amorphous AlF3, reaction Al(Me2amd)3* → Al vacancy + Al(Me2amd)3(g) (Me2amd = N,N'-dimethylacetamidinate) at a top Al atom (originally bonded to 5 F), 1.39 nm² cell; r2SCAN+rVV10 (remark: not checked against measurements; a state may be metastable; one site of one small amorphous model); E_des(etch product): 3.79 eV
glassy HfF4, reaction Hf(HCOO)4* → Hf vacancy + Hf(HCOO)4(g) at a top Hf atom (originally bonded to 6 F), 1.39 nm² surface cell; ωB97M-V//r2SCAN+rVV10 (remark: not checked against measurements; one site of one small amorphous model); E_des(etch product): 4.32 eV
β-ZrF4(100) decorated with a single ZrF4 unit, reaction Zr(CH3)2* + 2 F* → ZrF2(CH3)2(g) at the added Zr atom (originally bonded to 6 F), 1.54 nm² surface cell; HSE06-D3(BJ)//r2SCAN+rVV10 (remark: not checked against measurements); E_des(etch product): 1.57 eV
fluorinated alpha-Al2O3(0001), 15.3 F/nm², reaction Al(TMEDA)* + 3 F* → Al vacancy + AlF3(TMEDA)(g) (TMEDA = tetramethylethylenediamine) at a top Al atom (originally bonded to 3 O and 3 F), 1.37 nm² surface cell; RPBE//r2SCAN+rVV10 (remark: not checked against measurements; a state may be metastable); E_des(etch product): 0.40 eV
surface-chlorinated monoclinic HfO2(-111) (Cl coverage: 9.2 atoms/nm²), reaction Hf(CH3)2* + 2 Cl* → Hf vacancy + HfCl2(CH3)2(g) at a top Hf atom (originally bonded to 4 O and 3 Cl), 1.31 nm² surface cell; rev-vdW-DF2//r2SCAN+rVV10 (remark: not checked against measurements; includes the strain of a crowded layer; may include a rearrangement of the surface); E_des(etch product): 1.35 eV
fluorine-terminated bixbyite-type In2O3(111) with a F surface density of 3.4 nm⁻², reaction In(C2H5)3* → In vacancy + In(C2H5)3(g) at a top In atom (originally bonded to 3 O and 3 F), 1.78 nm² surface cell; rev-vdW-DF2//r2SCAN+rVV10 (remark: not checked against measurements; a state may be metastable); E_des(etch product): 1.14 eV
fluorinated monoclinic ZrO2(-111), with 18.0 F per nm², reaction Zr(NMe2)2* + 2 F* → Zr vacancy + ZrF2(NMe2)2(g) at a top Zr atom (originally bonded to already come out onto the surface, 6.4 Å from its site, and has 6 F), in a rebuilt form of the surface, 1.33 nm² cell; rev-vdW-DF2//r2SCAN+rVV10 (remark: not checked against measurements; includes a rearrangement of the surface; the surface has many rebuilt forms, and lower ones may exist; the surface is metastable, as it has a lower form); E_des(etch product): 2.49 eV
fluorine-passivated β-Ga2O3(010) with 11.6 fluorine atoms per nm², reaction Ga(CH3COO)* + 2 F* → Ga vacancy + GaF2(CH3COO)(g) at a top Ga atom (originally bonded to 3 F and 2 O), 1.37 nm² surface cell; ωB97M-V//r2SCAN+rVV10 (remark: not checked against measurements; the surface is metastable, as it has a lower form); E_des(etch product): 5.53 eV
beta-ZrF4 (-111), reaction Zr(PMe3)* + 4 F* → Zr vacancy + ZrF4(PMe3)(g) at a top Zr atom (originally bonded to 6 F), 1.80 nm² surface cell; HSE06-D3(BJ)//r2SCAN+rVV10 (remark: not checked against measurements; a state may be metastable); E_des(etch product): 2.76 eV